According to DFT-PBE, NiSbSc (F-43m, #216) (keeping the LuNiSb lattice) has a lowest zone-centre optic mode frequency (negative when imaginary) of 166.0 cm^-1.
According to PET-OMat-S (machine-learned potential), CrCs3F12Ti2 (Amm2, #38) has a lowest zone-centre optic mode frequency (negative when imaginary) of 31.28 cm^-1.
According to PBE+D3(BJ), AsIZn2 (P3m1, #156) has a lowest zone-centre optic mode frequency (negative when imaginary) of 32.03 cm^-1.
At the PBE+D3 level, wurtzite ClLi shows a lowest zone-centre optic mode frequency (negative when imaginary) of 72.56 cm^-1, an ε∞ (isotropic average) of 2.498, a direction-averaged n(0) of 1.581 and a Δn (ne − no) of 0.009. Measurements on ClLi (Fm-3m) find an electronic permittivity of 2.75 and a refractive index of 1.646 (extrapolated to infinite wavelength).
According to optB88-vdW, ordered Zr0.5Ti0.5S2 (P-3m1, #164) has a lowest zone-centre optic mode frequency (negative when imaginary) of -60.48 cm^-1.
According to PET-OMat-S (machine-learned potential), TaMo (Cmmm) (+2.25% biaxial strain in the (100) plane) has a lowest zone-centre optic mode frequency (negative when imaginary) of 152.3 cm^-1.
At the PET-OMat-S (machine-learned potential) level, chalcopyrite AgGaS2 (I-42d) (+1% biaxial strain in the (001) plane) shows a lowest zone-centre optic mode frequency (negative when imaginary) of 36.24 cm^-1.
At the DFT-PBEsol level, Cd2Se3TeZn2 (P3m1, #156) shows a lowest zone-centre optic mode frequency (negative when imaginary) of 28.16 cm^-1.
At the DFT-PBE level, ordered Ge0.25Si0.75 (P-4m2, #115) ((001) biaxial strain, ε = -3%) shows a lowest zone-centre optic mode frequency (negative when imaginary) of 117.0 cm^-1.
According to MACE-MPA-0 (machine-learned potential), ordered Zr0.5Ti0.5Si (P2_1/m, #11) has a lowest zone-centre optic mode frequency (negative when imaginary) of 132.9 cm^-1.
According to DFT-PBEsol, RbCl (Pm-3m) (+2.4% biaxial strain in the (110) plane) has a lowest zone-centre optic mode frequency (negative when imaginary) of 77.68 cm^-1, an ε∞ (isotropic average) of 2.708 and a direction-averaged n(0) of 1.646. Measurements on unstrained RbCl (Fm-3m) find a refractive index of 1.51 (at 589 nm, cation coordination 6, mean if anisotropic). Measurements on unstrained RbCl (rock-salt, Fm-3m) find an electronic permittivity of 2.19 (square of optical refractive index).
At the PET-OMat-S (machine-learned potential) level, GeSiW (I4mm, #107) (under 6 GPa pressure) shows a lowest zone-centre optic mode frequency (negative when imaginary) of 186.3 cm^-1.
At the DFT-PBEsol level, wurtzite InP (P63mc) (at 0.5 GPa) shows a lowest zone-centre optic mode frequency (negative when imaginary) of 49.58 cm^-1.
At the DFT-PBE level, rock-salt CaO (Fm-3m) (+3% biaxial strain in the (001) plane) shows a lowest zone-centre optic mode frequency (negative when imaginary) of 186.9 cm^-1 and an ε∞ (isotropic average) of 3.772. When unstrained CaO (Fm-3m) is measured, the electronic permittivity is 3.4 (square of refractive index).
At the PET-OMat-S (machine-learned potential) level, O3PbZr (Amm2, #38) (uniaxial [010] strain of -0.75%) shows a lowest zone-centre optic mode frequency (negative when imaginary) of -67.03 cm^-1.
According to DFT (LDA), a 2D form of BiSbSeTe2 has a lowest zone-centre optic mode frequency (negative when imaginary) of 45.74 cm^-1.